Simulation summary

[GGA-PBEsol] YPtNi (space group Imma): transverse speed of sound in a polycrystal = 2.500 km/s, elastic Debye temperature = 326.8 K
[HSE] YPdAu4 (space group R3m) (remark: doubtful: it includes the strain energy of another functional's geometry): formation energy = -0.6 eV/atom